DFT results

With r²SCAN+rVV10, we obtain for Cd_{Zn} in Zn3BeS4 (P-43m) (1 out of 12) a substitution energy of 0.60 eV. Calculations on vanadium substituting for ruthenium in B20 RuSi (1 out of 16) with HSE06 yield a substitution energy of 0.34 eV. With vdW-DF2, we obtain for the (100) surface of GaAl2PSb2 (Imm2) (8.4 Å film) an ionization potential of 5.14 eV. With PBEsol, we obtain for Nb2Ta(001) surface (I4/mmm) (14.8 Å thin film) a density of states within about 0.2 eV of the Fermi level of 1.101 states/eV per atom. With HSE06, we obtain for Rh_{Cu} in Cu2CaO3 (Pmmn) (doped with 25% rhodium) (remark: doubtful: it relaxed to a cell whose proportions differ from the given one's by over 8%) a density of states within about 0.4 eV of the Fermi level of 0.255 states/eV per atom. With PBEsol, we obtain for Co_{Ir} in Pt2IrBa6 (R-3) (1 out of 4) a substitution energy of 1.46 eV. Calculations on Mo2GaC MAX phase (P63/mmc) with HISS yield a density of states within about 0.4 eV of the Fermi level of 0.410 states/eV per atom. With LDA, we obtain for P_{S}⁰ in Cs3PS3 (R3m) (periodic cell with 28 atoms) a net spin moment of the cell of 1 μB and a largest spin moment on one atom of 0.394 μB.